r²SCAN run on RbNa₂AuO₂ (space group Pnnm) finished: root mean square displacement (RMSD) of Au along the crystallographic a axis at 298 K = 0.102 angstrom, u_rms(Au) along b at 298 K = 0.125 angstrom, r.m.s. amplitude of thermal vibration of Au along the c-axis at T = 298 K = 0.101 angstrom, root mean square displacement (RMSD) of O along the crystallographic a axis at 298 K = 0.125 angstrom, u_rms(O) along b at 298 K = 0.142 angstrom, r.m.s. amplitude of thermal vibration of O along the c-axis at T = 298 K = 0.115 angstrom
r²SCAN run on Zn₂GeS₄ (space group I4̄2m) finished: r.m.s. amplitude of thermal vibration of Zn along the c-axis at T = 298 K = 0.111 angstrom, square root of the mean-square displacement (MSD) of Zn along an axis normal to c at 298 K = 0.105 angstrom, r.m.s. amplitude of thermal vibration of Ge along the c-axis at T = 298 K = 0.084 angstrom, square root of the mean-square displacement (MSD) of Ge along an axis normal to c at 298 K = 0.094 angstrom, r.m.s. amplitude of thermal vibration of S along the c-axis at T = 298 K = 0.102 angstrom, square root of the mean-square displacement (MSD) of S along an axis normal to c at 298 K = 0.097 angstrom
r²SCAN run on Zr₃TaC₄ (space group Cmmm) finished: root mean square displacement (RMSD) of C along the crystallographic a axis at 298 K = 0.059 angstrom, u_rms(C) along b at 298 K = 0.059 angstrom, r.m.s. amplitude of thermal vibration of C along the c-axis at T = 298 K = 0.059 angstrom
r²SCAN run on RhO(OH) (space group Pmn21) finished: root mean square displacement (RMSD) of Rh along the crystallographic a axis at 298 K = 0.048 angstrom, u_rms(Rh) along b at 298 K = 0.049 angstrom, r.m.s. amplitude of thermal vibration of Rh along the c-axis at T = 298 K = 0.050 angstrom, root mean square displacement (RMSD) of O along the crystallographic a axis at 298 K = 0.063 angstrom, u_rms(O) along b at 298 K = 0.063 angstrom, r.m.s. amplitude of thermal vibration of O along the c-axis at T = 298 K = 0.063 angstrom
r²SCAN run on ScWN₃ (space group P2₁/m) finished: root mean square displacement (RMSD) of Sc along the crystallographic a axis at 298 K = 0.070 angstrom, u_rms(Sc) along b at 298 K = 0.063 angstrom, r.m.s. amplitude of thermal vibration of Sc along the c-axis at T = 298 K = 0.078 angstrom, root mean square displacement (RMSD) of W along the crystallographic a axis at 298 K = 0.066 angstrom, u_rms(W) along b at 298 K = 0.051 angstrom, r.m.s. amplitude of thermal vibration of W along the c-axis at T = 298 K = 0.070 angstrom
r²SCAN run on B19 VPt (space group Pmma) finished: root mean square displacement (RMSD) of V along the crystallographic a axis at 298 K = 0.060 angstrom, u_rms(V) along b at 298 K = 0.069 angstrom, r.m.s. amplitude of thermal vibration of V along the c-axis at T = 298 K = 0.059 angstrom, root mean square displacement (RMSD) of Pt along the crystallographic a axis at 298 K = 0.059 angstrom, u_rms(Pt) along b at 298 K = 0.052 angstrom, r.m.s. amplitude of thermal vibration of Pt along the c-axis at T = 298 K = 0.058 angstrom
r2SCAN+rVV10 run on Mg5MnSb4 (space group P3m1) finished: r.m.s. amplitude of thermal vibration of Mg along the c-axis at T = 298 K = 0.134 angstrom, square root of the mean-square displacement (MSD) of Mg along an axis normal to c at 298 K = 0.145 angstrom, r.m.s. amplitude of thermal vibration of Mn along the c-axis at T = 298 K = 0.127 angstrom, square root of the mean-square displacement (MSD) of Mn along an axis normal to c at 298 K = 0.134 angstrom, r.m.s. amplitude of thermal vibration of Sb along the c-axis at T = 298 K = 0.109 angstrom, square root of the mean-square displacement (MSD) of Sb along an axis normal to c at 298 K = 0.127 angstrom
r2SCAN+rVV10 run on In₂SnTe (space group I4̄2d) finished: r.m.s. amplitude of thermal vibration of In along the c-axis at T = 298 K = 0.147 angstrom, square root of the mean-square displacement (MSD) of In along an axis normal to c at 298 K = 0.146 angstrom, r.m.s. amplitude of thermal vibration of Sn along the c-axis at T = 298 K = 0.139 angstrom, square root of the mean-square displacement (MSD) of Sn along an axis normal to c at 298 K = 0.139 angstrom, r.m.s. amplitude of thermal vibration of Te along the c-axis at T = 298 K = 0.127 angstrom, square root of the mean-square displacement (MSD) of Te along an axis normal to c at 298 K = 0.129 angstrom
r²SCAN run on Na5GdMo4O16 (space group I41/a) finished: r.m.s. amplitude of thermal vibration of Na along the c-axis at T = 298 K = 0.117 angstrom, square root of the mean-square displacement (MSD) of Na along an axis normal to c at 298 K = 0.130 angstrom, r.m.s. amplitude of thermal vibration of Gd along the c-axis at T = 298 K = 0.082 angstrom, square root of the mean-square displacement (MSD) of Gd along an axis normal to c at 298 K = 0.079 angstrom, r.m.s. amplitude of thermal vibration of Mo along the c-axis at T = 298 K = 0.091 angstrom, square root of the mean-square displacement (MSD) of Mo along an axis normal to c at 298 K = 0.086 angstrom
r²SCAN run on BeCdGe2P4 (space group I-4) finished: r.m.s. amplitude of thermal vibration of P along the c-axis at T = 298 K = 0.081 angstrom, square root of the mean-square displacement (MSD) of P along an axis normal to c at 298 K = 0.082 angstrom
r2SCAN+U run on V₂SiO₄ (space group Pnma) finished: root mean square displacement (RMSD) of V along the crystallographic a axis at 298 K = 0.067 angstrom, u_rms(V) along b at 298 K = 0.066 angstrom, r.m.s. amplitude of thermal vibration of V along the c-axis at T = 298 K = 0.063 angstrom, root mean square displacement (RMSD) of Si along the crystallographic a axis at 298 K = 0.064 angstrom, u_rms(Si) along b at 298 K = 0.063 angstrom, r.m.s. amplitude of thermal vibration of Si along the c-axis at T = 298 K = 0.055 angstrom
r²SCAN run on Nb₂RuPtSn₂ (space group I4̄2d) finished: r.m.s. amplitude of thermal vibration of Nb along the c-axis at T = 298 K = 0.060 angstrom, square root of the mean-square displacement (MSD) of Nb along an axis normal to c at 298 K = 0.061 angstrom, r.m.s. amplitude of thermal vibration of Ru along the c-axis at T = 298 K = 0.060 angstrom, square root of the mean-square displacement (MSD) of Ru along an axis normal to c at 298 K = 0.061 angstrom, r.m.s. amplitude of thermal vibration of Pt along the c-axis at T = 298 K = 0.062 angstrom, square root of the mean-square displacement (MSD) of Pt along an axis normal to c at 298 K = 0.062 angstrom
r2SCAN+U run on Na₃Mn₂SbO₆ (space group C2/m) finished: root mean square displacement (RMSD) of Na along the crystallographic a axis at 298 K = 0.109 angstrom, u_rms(Na) along b at 298 K = 0.101 angstrom, r.m.s. amplitude of thermal vibration of Na along the c-axis at T = 298 K = 0.099 angstrom, root mean square displacement (RMSD) of Mn along the crystallographic a axis at 298 K = 0.072 angstrom, u_rms(Mn) along b at 298 K = 0.071 angstrom, r.m.s. amplitude of thermal vibration of Mn along the c-axis at T = 298 K = 0.087 angstrom
r2SCAN+rVV10 run on tetragonal CsAgCl₂ finished: r.m.s. amplitude of thermal vibration of Cs along the c-axis at T = 298 K = 0.156 angstrom, square root of the mean-square displacement (MSD) of Cs along an axis normal to c at 298 K = 0.193 angstrom, r.m.s. amplitude of thermal vibration of Ag along the c-axis at T = 298 K = 0.160 angstrom, square root of the mean-square displacement (MSD) of Ag along an axis normal to c at 298 K = 0.206 angstrom, r.m.s. amplitude of thermal vibration of Cl along the c-axis at T = 298 K = 0.194 angstrom, square root of the mean-square displacement (MSD) of Cl along an axis normal to c at 298 K = 0.200 angstrom
r²SCAN run on SrNi2Si (space group Pmmn) finished: root mean square displacement (RMSD) of Si along the crystallographic a axis at 298 K = 0.072 angstrom, u_rms(Si) along b at 298 K = 0.080 angstrom, r.m.s. amplitude of thermal vibration of Si along the c-axis at T = 298 K = 0.107 angstrom
r2SCAN+rVV10 run on Cs₃BAs₂ (space group C2/c) finished: root mean square displacement (RMSD) of As along the crystallographic a axis at 298 K = 0.155 angstrom, u_rms(As) along b at 298 K = 0.188 angstrom, r.m.s. amplitude of thermal vibration of As along the c-axis at T = 298 K = 0.152 angstrom
r²SCAN run on BaB₂C₂ (space group I4/mcm) finished: r.m.s. amplitude of thermal vibration of Ba along the c-axis at T = 298 K = 0.080 angstrom, square root of the mean-square displacement (MSD) of Ba along an axis normal to c at 298 K = 0.082 angstrom, r.m.s. amplitude of thermal vibration of B along the c-axis at T = 298 K = 0.080 angstrom, square root of the mean-square displacement (MSD) of B along an axis normal to c at 298 K = 0.062 angstrom, r.m.s. amplitude of thermal vibration of C along the c-axis at T = 298 K = 0.100 angstrom, square root of the mean-square displacement (MSD) of C along an axis normal to c at 298 K = 0.060 angstrom
r²SCAN run on Sr₂SnN₂ (space group Cmce) finished: root mean square displacement (RMSD) of Sr along the crystallographic a axis at 298 K = 0.087 angstrom, u_rms(Sr) along b at 298 K = 0.086 angstrom, r.m.s. amplitude of thermal vibration of Sr along the c-axis at T = 298 K = 0.090 angstrom, root mean square displacement (RMSD) of Sn along the crystallographic a axis at 298 K = 0.088 angstrom, u_rms(Sn) along b at 298 K = 0.077 angstrom, r.m.s. amplitude of thermal vibration of Sn along the c-axis at T = 298 K = 0.078 angstrom
r2SCAN+rVV10 run on BaMo₃Te₃ (space group P6₃/m) finished: r.m.s. amplitude of thermal vibration of Ba along the c-axis at T = 298 K = 0.098 angstrom, square root of the mean-square displacement (MSD) of Ba along an axis normal to c at 298 K = 0.112 angstrom, r.m.s. amplitude of thermal vibration of Mo along the c-axis at T = 298 K = 0.062 angstrom, square root of the mean-square displacement (MSD) of Mo along an axis normal to c at 298 K = 0.073 angstrom, r.m.s. amplitude of thermal vibration of Te along the c-axis at T = 298 K = 0.084 angstrom, square root of the mean-square displacement (MSD) of Te along an axis normal to c at 298 K = 0.091 angstrom
r2SCAN+rVV10 run on BaYAgTe₃ (space group Cmcm) finished: root mean square displacement (RMSD) of Y along the crystallographic a axis at 298 K = 0.101 angstrom, u_rms(Y) along b at 298 K = 0.110 angstrom, r.m.s. amplitude of thermal vibration of Y along the c-axis at T = 298 K = 0.104 angstrom, root mean square displacement (RMSD) of Te along the crystallographic a axis at 298 K = 0.104 angstrom, u_rms(Te) along b at 298 K = 0.108 angstrom, r.m.s. amplitude of thermal vibration of Te along the c-axis at T = 298 K = 0.107 angstrom
r²SCAN run on Sc₃S (space group Cmcm) finished: root mean square displacement (RMSD) of Sc along the crystallographic a axis at 298 K = 0.086 angstrom, u_rms(Sc) along b at 298 K = 0.082 angstrom, r.m.s. amplitude of thermal vibration of Sc along the c-axis at T = 298 K = 0.080 angstrom, root mean square displacement (RMSD) of S along the crystallographic a axis at 298 K = 0.072 angstrom, u_rms(S) along b at 298 K = 0.097 angstrom, r.m.s. amplitude of thermal vibration of S along the c-axis at T = 298 K = 0.089 angstrom
r²SCAN run on OsSb2 (space group Pnnm) finished: root mean square displacement (RMSD) of Os along the crystallographic a axis at 298 K = 0.054 angstrom, u_rms(Os) along b at 298 K = 0.053 angstrom, r.m.s. amplitude of thermal vibration of Os along the c-axis at T = 298 K = 0.055 angstrom, root mean square displacement (RMSD) of Sb along the crystallographic a axis at 298 K = 0.059 angstrom, u_rms(Sb) along b at 298 K = 0.061 angstrom, r.m.s. amplitude of thermal vibration of Sb along the c-axis at T = 298 K = 0.063 angstrom
r²SCAN run on AuSn (space group Pnma) finished: root mean square displacement (RMSD) of Au along the crystallographic a axis at 298 K = 0.112 angstrom, u_rms(Au) along b at 298 K = 0.139 angstrom, r.m.s. amplitude of thermal vibration of Au along the c-axis at T = 298 K = 0.106 angstrom, root mean square displacement (RMSD) of Sn along the crystallographic a axis at 298 K = 0.130 angstrom, u_rms(Sn) along b at 298 K = 0.130 angstrom, r.m.s. amplitude of thermal vibration of Sn along the c-axis at T = 298 K = 0.103 angstrom
r2SCAN+U run on InVF₄ (space group C2/c) finished: root mean square displacement (RMSD) of F along the crystallographic a axis at 298 K = 0.126 angstrom, u_rms(F) along b at 298 K = 0.126 angstrom, r.m.s. amplitude of thermal vibration of F along the c-axis at T = 298 K = 0.128 angstrom